formula & symmetry & system & method & result \\
\hline
ordered Ta$_{0.5}$Nb$_{0.5}$ & Cmmm, orthorhombic & (111)-oriented surface & r2SCAN meta-GGA & surface energy σ 2.54 J/m² \\
Au$_{3}$Pt$_{10}$Zn$_{3}$ & Pmma, orthorhombic & - & r2SCAN meta-GGA & density 18.52 g/cm^3; energy relative to competing phases 22 meV/atom; E$_{coh}$ 4.72 eV/atom; electronic DOS g(E$_{F}$) 0.75 per eV per atom \\